Computed values

With r2SCAN, we obtain for a Zn atom (bonded to 4 O; 2.73 Å from the defect) at interstitial H (charge +1; as a hydroxyl; nearest metals Zn at 2.3 Å, Zn at 2.3 Å, Zn at 2.5 Å, Zn at 2.5 Å and In at 2.6 Å) in amorphous oxide of In and Zn in the atomic ratio 1:3 (remark: such values missed their lab check; a learned potential made the glass; the sign means little, as η is near 1) a QCC C_Q for Zn-67 of -10.9 MHz and a quadrupolar asymmetry parameter ηQ of 0.91.

With HSE06 on r2SCAN geometries, we obtain for a Zn atom (bonded to 4 O at 1.92 to 2.07 Å) in low-density a-InGaZnO4 model with ρ = 5.53 g·cm⁻³ (defect-free, quenched sample 7) (remark: such values missed their lab check; a learned potential made the glass) a QCC C_Q for Zn-67 of 21.1 MHz.